Simulation summary

Bi2FeGaO6 (Pc) was studied in r²SCAN+U, where its calculated Eg equals 2.68 eV.
Within r2SCAN, Al3CuLa (I4mm) is found to have a formation energy from the elements of -0.51 eV per atom.
Within r²SCAN+U, CoCu2SiO5 (C2/m) is found to have a mass density of 4.74 g cm⁻³ and a ΔE vs. competing phases of 23 meV atom⁻¹.
V2Nb4Si5 (Ibam) was studied in r2SCAN, where its bulk modulus equals 204 GPa.
GaAuI4 (I-4) was studied in derived from G₀W₀@r²SCAN, where its calculated G0W0 direct quasiparticle gap equals 3.19 eV.
Within r²SCAN+U, rutile TiO2 is found to have a total magnetic moment per atom of 0.00 μB/atom.
Cd2Sn2Sb3N (C2) was studied in r2SCAN, where its shear modulus equals 20.5 GPa and its E equals 55 GPa.
Sc2TeSe2 (Immm) was studied in HSE06, with r²SCAN's spin-orbit correction, where its calculated cell absorber Eg equals 1.18 eV.
Within PBEsol+DMFT at 600 K with a fixed double counting, La2Mn3Cu9As7 (P-6) is found to have a magnetic-ion contribution to the states at the poorer edge of the DMFT gap (0 if there is no gap or a wide band sets it) of 0.00 % and a site-averaged persistent magnetic moment μ_Mn in DMFT of 3.82 Bohr magnetons.
Ru2TaTi (Fm-3m) was studied in r2SCAN, where its shear modulus equals 92 GPa and its E equals 245 GPa.
Within r2SCAN, HfRaO3(110) surface (Pm-3m) is found to have a γ_surf of 1.50 J m-2.
SnTi4(102) surface (P2_1/m) was studied in r2SCAN, where its E_vac − EF equals 3.88 eV.
MgFeTi4O10 (Amm2) was studied in HSE06, where its calculated minimum direct energy gap equals 2.05 eV, its mass density equals 3.94 g cm⁻³ and its ΔE vs. competing phases equals 0 meV atom⁻¹. Experimentally, Mg0.5Fe0.5Ti2O5 (alloy, pseudobrookite, Cmcm) has a density of 3.904 g/cm³ (X-ray).
Within r2SCAN, Tl2SrC2O6(0001) surface (R-3m) is found to have an IP of 5.07 eV.
cubic V2AlO4 was studied in r2SCAN, where its total magnetic moment per atom equals 0.00 μB/atom.
Within HSE06, ZnNa2GeO4 (Pc) is found to have a calculated minimum direct energy gap of 4.62 eV and a calculated Eg^SOC of 4.56 eV.